Simulation summary

Within transition-state theory on r²SCAN+rVV10, MoOF4 adsorbed on a full inhibitor layer of acetic acid (bound by AcOH + OH* → C2H3O2* + H2O; 5.4 per nm²), less one molecule per cell, on a-Al2O3 slab with 7.2 surface OH per nm² (surface cell area 1.11 nm², p = 10 Pa) (remark: not checked against measurements; a better pose may have been missed; one patch of a glass that a learned potential made; the reference layer relaxed to a lower form; the slab has a lower form; with estimated vibrations) is found to have a log10 θ_mol,eq (fractional, non-reactive) at 400 °C of -6.3. Ge2H6 adsorbed on dried a-SiO2 with strained, exposed Si sites and 1.4 free OH/nm² (surface cell area 1.45 nm², p = 10 Pa) was studied in transition-state theory on rev-vdW-DF2//r²SCAN+rVV10 (remark: not checked against measurements; one patch of a glass that a learned potential made; the slab has a lower form), where its log10 θ_mol,eq (fractional, non-reactive) at 250 °C equals -8.2.